According to LC-ωPBE-D3(BJ)/SMD//B3LYP-D4, the aqueous-phase hydrolysis of the B-N linkage by H3O⁺ in the B(OH)2-NHSiH3 cluster representing SiBN (3 further explicit waters, etchant at 1 mol/L, associative path) (remark: this method missed its lab check) has a Gibbs energy barrier at 25 °C (largest rise from the reactants or any minimum reached first) of 55.0 kJ/mol and a log10 of the Eyring rate per bond in s⁻¹ (25 °C, 1 mol/L of etchant) of 3.2.

According to rev-vdW-DF2, the reaction cyclo[C(CHCH2)CHCHCHCH]* + O* → cyclo[C(CHCH)CHCHCHCH]* + OH* on Ni(111) (remark: this method missed its lab check) has an activation barrier from the separately adsorbed reactants of 1.21 eV.

According to LAK on r2SCAN geometries, an O atom (bonded to 1 Ga and 3 Zn; 3.55 Å from the defect) at an O vacancy (charge +2; the missing O was bonded to 1 In, 1 Ga and 2 Zn; nearest metals Ga at 2.0 Å, Zn at 2.1 Å, Zn at 2.2 Å, In at 2.4 Å and Ga at 3.5 Å) in InGaZnO4 in the amorphous phase (remark: such values missed their lab check; a learned potential made the glass) has a quadrupole coupling C_Q of ¹⁷O of -2.43 MHz.

At the r2SCAN+rVV10//rev-vdW-DF2 level, the reaction CH3CH* + O* → CH2CH* + OH* on W(110) (remark: the same calculation in rev-vdW-DF2 missed its lab check) shows an activation barrier from the separately adsorbed reactants of 1.48 eV.

At the PBE0-D3(BJ)//ωB97X-D3(BJ) level, gaseous AlCl(NMe2) (name: chloro(dimethylamido)aluminium) (remark: not checked against measurements) shows a vertical ionization energy of 8.17 eV, an adiabatic ionization energy of 7.20 eV, a vertical electron affinity of 1.18 eV, an adiabatic electron affinity of 1.65 eV and an anion vertical detachment energy of 2.08 eV.

At the ωB97M-V//ωB97X-D3(BJ) level, gaseous YCl3(SMe2) (name: trichloro(dimethyl sulfide)yttrium) shows a S 3p share of the orbital emptied by vertical ionization of 76 %, a H 1s share of the orbital emptied by vertical ionization of 11 % and a root-mean-square radius of the orbital emptied by vertical ionization of 1.6 Å.

At the LDA level, a sliding vdW heterobilayer (top layer SnS2, bottom layer ZrS2, 0° twist, initial stacking AbC AbC, final stacking AbC BcA) (sites lettered from the bottom, anions in capitals, strained to a common lattice) (remark: not checked against measurements) shows a peak interlayer shear stress (out of AbC AbC stacking) of 522 MPa.

According to r2SCAN on HSE06 geometries, the point defect Ge_N in AlN (aluminium nitride) (charge +1, spin 1, about Cs symmetry, nucleus: Al with 4 N at 1.86 to 1.93 Å, 4.71 Å from the atom with the most spin, mean of 2 alike) has a net spin on the atom (in its Voronoi cell) of 0.009 electrons.